{"formula": "hexagonal Lu(OH)3 (lutetium hydroxide)", "sg": "P63/m", "xc": "r2SCAN", "ω_max(Γ) without LO-TO splitting [cm^-1]": 3796, "wavenumber of the most intense infrared absorption band [cm^-1]": 179, "IR intensity ratio I_max/ΣI [%]": 41, "integrated intensity of the strongest infrared band [km/mol per formula unit]": 1235, "ΣI_IR/V (all modes) [km/mol per Å³]": 52.60}
{"formula": "rhombohedral Ba2Rh3PdH (barium rhodium palladium hydride)", "sg": "R3m", "xc": "PBEsol", "logarithmically averaged phonon energy ħω_log [meV]": 11.8, "clean-limit London penetration depth [nm]": 79, "intrinsic coherence length ξ0 [nm]": 1737, "λ⟨ω²⟩ [meV²]": 194}
{"formula": "orthorhombic NbMoCo intermetallic", "sg": "Fmmm", "xc": "linear response in PBEsol", "electron-phonon coupling constant λ": 0.69}
{"formula": "tetragonal V2IrB2 (vanadium iridium boride)", "sg": "P4/mbm", "xc": "r2SCAN", "formation energy from the elements [eV per atom]": -0.70}
{"formula": "monoclinic NaSbO2 (sodium antimonite)", "sg": "C2/c", "xc": "r2SCAN+rVV10 with independent particles and HSE06's gap, at long wavelengths", "static birefringence Δn (IPA)": 0.193, "static refractive index in the independent-particle approximation": 2.08}
{"formula": "wurtzite manganese(II) oxide", "xc": "r2SCAN, averaged at 300 K", "avg. mh* [m0]": 3.44}
{"formula": "monoclinic GeIr2Se3", "sg": "P21", "xc": "r2SCAN+rVV10", "formation energy from the elements [eV per atom]": -0.45}
{"formula": "tetragonal La8O8Te3Se", "sg": "P4/mmm", "xc": "r2SCAN", "formation energy from the elements [eV per atom]": -3.32}
{"formula": "tetragonal MgCoGe (magnesium cobalt germanide)", "sg": "P4/nmm", "xc": "r2SCAN", "remark": "the magnetic order is undecided", "maximum magnetic moment on an individual atom [Bohr magnetons]": 0.36, "μ_0M_s [T]": 0.00, "Fermi-level spin polarization magnitude [%]": 0.0, "lowest energy among non-FM spin configurations, referenced to FM [meV per magnetic atom]": -0.6}
{"formula": "monoclinic Tl2NiMnO6 (thallium nickel manganese oxide)", "sg": "P21/m", "xc": "r2SCAN+U", "DOS effective mass of electrons mde [m0]": 0.31, "closest approach in energy of the next band to the lowest conduction band in the vicinity of the CBM [eV]": 0.35, "electron effective mass in the lightest direction [m0]": 0.27, "m*e along the heaviest axis [m0]": 0.35, "energy separation to the next conduction band at the CBM [eV]": 0.46, "density of states effective mass of holes mdh [m0]": 5.40}
{"formula": "hexagonal La5Pb3C (lanthanum lead carbide)", "sg": "P63/mcm", "xc": "r2SCAN", "cell volume per atom [Å³/atom]": 31.2}
{"formula": "rhombohedral Sc6Nb2C5 (scandium niobium carbide)", "sg": "R-3m", "xc": "a sum over the Fermi surface (r2SCAN on LDA's structure, without spin-orbit coupling)", "⟨ωp⟩ [eV]": 3.36, "ωp,min over all directions [eV]": 0.71, "highest Drude plasma frequency along any direction [eV]": 4.08, "vF (rms) [10⁵ m/s]": 3.77, "ρ × λ [10⁻¹⁶ Ω m²]": 18.7, "best-axis ρλ product [10⁻¹⁶ Ω m²]": 12.7}